First-principles data

According to r²SCAN-D4//ωB97X-D3(BJ), gaseous Mo(O2CH)3 (name: tris(formato)molybdenum) (remark: not checked against measurements) has a vertical ionization energy of 8.57 eV, an AIE of 7.89 eV, a vertical electron affinity (VEA) of 0.35 eV, an adiabatic EA of 1.12 eV and an anion vertical electron detachment energy (VEDE) of 3.26 eV. According to B2GP-PLYP-D3(BJ)//ωB97X-D3(BJ), gaseous TiCp(OMe)3 (name: (cyclopentadienyl)trimethoxotitanium) (remark: not checked against measurements) has a vertical ionization energy of 8.55 eV, an AIE of 7.88 eV, an adiabatic EA of 0.29 eV and an anion vertical electron detachment energy (VEDE) of 0.91 eV. According to CCSD(T)//ωB97X-D3(BJ), gaseous Bi(OMe)2 (name: dimethoxobismuth) (remark: not checked against measurements) has a vertical ionization energy of 7.51 eV, an AIE of 7.08 eV, a vertical electron affinity (VEA) of 1.21 eV, an adiabatic EA of 1.53 eV and an anion vertical electron detachment energy (VEDE) of 1.58 eV. At the ωB97M-V//ωB97X-D3(BJ) level, gaseous AlH2(OEt) (name: ethoxodihydridoaluminium) (remark: not checked against measurements) shows a vertical ionization energy of 10.42 eV, an AIE of 9.57 eV, an adiabatic EA of 0.02 eV and an anion vertical electron detachment energy (VEDE) of 0.79 eV. At the B2GP-PLYP-D3(BJ)//ωB97X-D3(BJ) level, gaseous FeBr(CO) (name: bromo(carbonyl)iron) (remark: not checked against measurements) shows a vertical ionization energy of 8.99 eV, an AIE of 8.37 eV, a vertical electron affinity (VEA) of 0.71 eV, an adiabatic EA of 1.02 eV and an anion vertical electron detachment energy (VEDE) of 1.18 eV. According to r²SCAN-D4//ωB97X-D3(BJ), gaseous MoO2(NMe2) (name: (dimethylamido)dioxomolybdenum) (remark: not checked against measurements) has a vertical ionization energy of 8.16 eV, an AIE of 7.85 eV, a vertical electron affinity (VEA) of 1.13 eV, an adiabatic EA of 1.32 eV and an anion vertical electron detachment energy (VEDE) of 1.31 eV. According to PBE0-D3(BJ)//ωB97X-D3(BJ), gaseous Ta(iPr)Cl4 (name: tetrachloro(isopropyl)tantalum) (remark: not checked against measurements) has a vertical ionization energy of 9.75 eV, an AIE of 8.27 eV, a vertical electron affinity (VEA) of 1.83 eV, an adiabatic EA of 2.07 eV and an anion vertical electron detachment energy (VEDE) of 2.36 eV. At the ωB97M-V//ωB97X-D3(BJ) level, gaseous BeCl (name: beryllium monochloride) (remark: not checked against measurements) shows a vertical ionization energy of 8.59 eV, an AIE of 8.50 eV, a vertical electron affinity (VEA) of 1.14 eV, an adiabatic EA of 1.24 eV and an anion vertical electron detachment energy (VEDE) of 1.37 eV.